Simulation summary

Compound & Symmetry & System & Method & Remark & Result \\
\hline
1T-NbTe2 & P-3m1 & -2.4% uniaxial strain along [11-20], other dimensions held & PBEsol+D3(BJ)-ATM & - & density of states N(E) averaged over approximately E_F ± 0.2 eV 0.628 states/eV per atom; mean Fermi speed 4.928 10⁵ m/s; strain energy E_s 6.021 meV per atom; longitudinal stress in uniaxial tension (+) or compression (−) -3.572 GPa \\
BaAuZn2Si & I4mm & - & DFT (r2SCAN) & - & density of states N(E) averaged over approximately E_F ± 0.2 eV 0.346 states/eV per atom; G_VRH 34.10 GPa; Young's modulus (Voigt–Reuss–Hill average) 87.98 GPa; C11 120.0 GPa; C12 33.22 GPa; C13 55.74 GPa \\
Tl2PBi & I-42d & - & WC & - & density of states N(E) averaged over approximately E_F ± 0.2 eV 0.154 states/eV per atom \\
TiMoSe4 & P2/m & - & rev-vdW-DF2 & - & density of states N(E) averaged over approximately E_F ± 0.2 eV 0.625 states/eV per atom \\
LaPtGaO6 & P312 & - & DFT (r2SCAN) & - & density of states N(E) averaged over approximately E_F ± 0.2 eV 0.884 states/eV per atom \\
TaNbPdS6 & Cm & - & rVV10 & - & density of states N(E) averaged over approximately E_F ± 0.2 eV 0.156 states/eV per atom \\
Ge3Si3C4 & Imm2 & shear strain of +2.25% between the [010] and [100] directions & DFT (r2SCAN) & - & density of states N(E) averaged over approximately E_F ± 0.2 eV 0.115 states/eV per atom; strain energy E_s 1.702 meV per atom; shear stress 1.901 GPa \\
TiAuIn2 & P4/mmm & - & LAK & - & density of states N(E) averaged over approximately E_F ± 0.2 eV 0.552 states/eV per atom; mean Fermi speed 4.474 10⁵ m/s \\
YV2Ru3 & P4/mmm & - & MS-B86bl & - & density of states N(E) averaged over approximately E_F ± 0.2 eV 0.798 states/eV per atom \\
AgTlVF6 & F-43m & -4.5% (111) biaxial strain, out-of-plane dimension fixed & DFT-PBEsol & doubtful: the average over energy may be far from the value at the Fermi level itself, and can even change the other way & density of states N(E) averaged over approximately E_F ± 0.2 eV 0.904 states/eV per atom \\
Nb5Cr & Cmmm & - & optB88-vdW & - & density of states N(E) averaged over approximately E_F ± 0.2 eV 1.301 states/eV per atom \\
Mo2GaC MAX phase & P63/mmc & +1.5% uniaxial strain along [11-20] & DFT-PBEsol & - & density of states N(E) averaged over approximately E_F ± 0.2 eV 0.571 states/eV per atom; strain energy E_s 1.607 meV per atom; longitudinal stress in uniaxial tension (+) or compression (−) 2.941 GPa \\